{"formula": "SiCl3F* → SiCl2F* + Cl* on the Si-terminated tetragonal MoSi2(112) surface", "xc": "RPBE//rev-vdW-DF2", "ETS relative to the gas-phase reactant [eV]": 0.97}
{"formula": "H at an interstitial site in amorphous Ga-Zn oxide (Ga:Zn = 2:1 at. ratio)", "case": "168-atom sample no. 4", "xc": "HISS", "remark": "a learned potential made the glass; the activation energy is too high, to judge by measurements", "long-range migration enthalpy Em from the ground-state site, q = +1 [eV]": 1.73}